Calculated properties

Task: estimate the r2SCAN result for La3Y2ScTe6 [C2/m].
Answer: lattice parameter along the a axis 19.47 Å, b lattice parameter 4.411 Å and c lattice constant 8.958 Å

Task: estimate the HSE06 result for the (10-10) rhombohedral AgAlSc4Zn2 surface [R-3m, No. 166] (6.8 Å thin film).
Answer: calculated band-gap energy 0.00 eV

Task: estimate the PET-OMat-S+D3(BJ) (machine-learned potential) result for monoclinic AgSbSe3Sr [P21/m, No. 11].
Answer: volume 25.5 Å³/atom

Q: What does HSE06 give for the (001) tetragonal AgHfTa surface [P4/nmm, No. 129] (9.6 Å thin film) (remark: doubtful: it includes the strain energy of another functional's geometry)?
A: The γ_surf is 3.51 J/m^2.

Task: estimate the MGGAC result for the (010) surface of CaMgAuIn [Cmc21] (15.6 Å film).
Answer: DOS near E_F (about ±0.2 eV) 0.406 states/eV per atom

Task: estimate the HSE06 result for the (010) monoclinic SSe2Zn3 surface [Cc, No. 9] (17.6 Å thin film).
Answer: γ_surf 0.41 J/m^2

Task: estimate the r2SCAN+rVV10 result for the (100) monoclinic Fe3Ni2Pt4 surface [C2/m, No. 12] (15.7 Å thin film).
Answer: calculated band-gap energy 0.00 eV

Task: estimate the PET-OMat-S (machine-learned potential) result for the (110) tetragonal AlTi2Zn surface [P4/mmm, No. 123] (5.9 Å thin film).
Answer: γ_surf 1.60 J/m^2

Q: What does r2SCAN+SOC give for Ga substituting for Sn in Zr5AgSn3 [P63/mcm] (16.7% Ga)?
A: The DOS near E_F (about ±0.4 eV) is 0.672 states/eV per atom.

Task: estimate the r2SCAN result for the (100) surface of Fe5O8 [C2/m] (9.5 Å film).
Answer: valence band maximum below the vacuum level 4.43 eV

Task: estimate the r2SCAN result for a Nb_W center in D019 Co3W (substituted fraction x = 1/6).
Answer: DOS near E_F (about ±0.4 eV) 0.593 states/eV per atom, spin polarisation in the vicinity of the Fermi level -4.38 %, total spin magnetic moment of the cell 8.668 μ_B and max. atomic spin moment m_s 0.683 μ_B

Q: What does r2SCAN give for orthorhombic N3Sc2Y [Cmcm, No. 63]?
A: The E_form is -1.98 eV atom⁻¹.

Q: What does LDA give for a Pb_Ga center in monoclinic Al2GaN4Y [Pm, No. 6] (substituted fraction x = 1/4) (remark: doubtful: it includes the strain energy of another functional's geometry)?
A: The substitution energy is 3.93 eV.

Q: What does SevenNet-l3i5 (machine-learned potential) give for tetragonal AsCa2Cs2P [P4mm, No. 99]?
A: The Voigt–Reuss–Hill shear modulus is 7.89 GPa, the E_VRH is 20.15 GPa, the elastic stiffness c11 is 35.22 GPa, the elastic stiffness c12 is 10.45 GPa, the elastic stiffness c13 is 10.37 GPa and the elastic stiffness c33 is 14.94 GPa.

Q: What does vdW-DF3-opt2 give for a neutral v_Ca center (site 2 of 2) in tetragonal Ca3Ga4Pt4 [I-42m, No. 121] (33-site supercell, all Δμ = 0 relative to the elemental phases) (remark: doubtful: it includes the strain energy of another functional's geometry)?
A: The formation enthalpy is 2.48 eV.

Q: What does GAM give for PdNiZnIn [F-43m] (remark: without LO-TO splitting)?
A: The maximum zone-center phonon frequency (no LO-TO splitting) is 196 cm-1.